Computed values

Crystal	Symmetry	System	Theory	Remark	Magnetization M [μB/atom]	measured
Rb2NaMnF6	I4/mmm	-	LDA+U	-	0.40	-
GaFe3Si2	P6/mmm, #191	-	DFT (LDA)	-	0.66	-
Al4Cu3Co(110) slab	P4/mmm, #123	slab thickness = 10.3 Å	DFT (PBEsol)	-	0.01	-
SrCuO6I	P312	(11-20) surface, 5.1 Å film	DFT (r2SCAN)	-	0.00	-
Co3Ru2	Immm, #71	-	hybrid DFT (HSE06)	-	1.32	-
Fe9Al8In4	P1	-	HSE03	-	0.97	-
CrMnIrSi	F-43m	(110) surface, 8.2 Å film	hybrid DFT (HSE06)	doubtful	0.25	-
Co2FeB	-	(010)-oriented film, ca. 10 Å thick, outermost cobalt exchanged for nickel	DFT (PBEsol)	-	0.98	-
Ni2PtFe(100) slab	I4/mmm, #139	slab thickness = 7.3 Å	DFT (PBEsol)	-	1.20	-
Al2MnGe	-	(001)-oriented film, thickness: approx. 8 Å, indexing: ordered cell, substitution: Ga for outermost Al	PBEsol+SOC	-	0.55	-
Ni5Al	P-62m	(10-10) surface, 14.9 Å film	DFT (PBEsol)	-	0.22	-
NiFe4	R-3m, #166	-	DFT (LDA)	-	2.18	Fe0.8Ni0.2 (alloy): saturation moment per atom = 2.22 μB
Fe2BaH6(10-11) slab	P6/mmm, #191	slab thickness = 6.2 Å	DFT (PBEsol)	-	0.55	-
NiPt2Fe	I-4m2, #119	-	DFT (LDA)	-	1.04	-
MnRuNiAl	F-43m	-	hybrid DFT (HSE06)	-	1.08	-
Cd2Pr	-	(10-10)-oriented film, ca. 9 Å thick, outermost cadmium exchanged for lithium	DFT (r2SCAN)	-	1.10	-
ordered Ba0.5Sr0.5Co2O3	C2/m, #12	-	r²SCAN+rVV10	-	0.33	-
Cr2MnO8	P-3, #147	isolated sheet, thickness of 2 layers	HISS	-	0.27	-
AlCoIr2	-	(11-20)-oriented film, thickness t ≈ 8 Å	DFT (r2SCAN)	-	0.50	-
Ni2Fe(110) slab	I4/mmm, #139	slab thickness = 8.7 Å	WC	-	1.34	-
Ni3Pt2CoFe	P2/m, #10	-	DFT (r2SCAN)	-	1.09	-
FeMnYSi2(100) slab	I-4m2, #119	slab thickness = 3.8 Å	DFT (r2SCAN)	-	1.09	-
CoFe6(0001) slab	R-3m, #166	slab thickness = 5.7 Å	DFT (PBEsol)	-	2.49	-
Fe3Pt	-	(100) film, about 7 Å thick, with Mo for the outermost Fe	DFT (PBEsol)	-	0.77	-
Ir2Ti2Y	-	(100)-oriented film, thickness: approx. 8 Å, indexing: ordered cell, substitution: Pt for outermost Ir	DFT (r2SCAN)	-	0.33	-
AuAg3Pd2Cr2	Fmmm, #69	-	DFT (LDA)	-	1.06	-
CrMo2TiC4	Pmm2, #25	-	DFT (PBEsol)	-	0.06	-
Rh5Fe4Mg(110) slab	P4/mmm, #123	slab thickness = 8.4 Å	HSE03	-	1.82	-
CrGe2(001) slab	Pnma, #62	slab thickness = 4.1 Å	DFT (PBEsol)	-	1.02	-
NiPd5(10-10) slab	R32, #155	slab thickness = 5.4 Å	GAM	-	0.47	-
Ni6TiGe6	P6/mmm, #191	-	DFT (r2SCAN)	-	0.10	-
Fe2P2O7(010) slab	C2/m, #12	slab thickness = 11.9 Å	hybrid DFT (HSE06)	-	0.73	-